Within spin-polarised G₀W₀@HSE06 (with r2SCAN+U's spin-orbit coupling added), CuNi9O10 (P-1) is found to have an energy of the lowest unoccupied d state above the CBM (G0W0 on HSE06, with SOC) of 0.00 eV.